DFT results

crystal  symmetry  theory  remark  top optical phonon [cm-1]
Heusler MnNi2Sn  -  PBE  without LO-TO splitting  209
BiSbSe3  R3m  PBE+D3(BJ)  without LO-TO splitting  194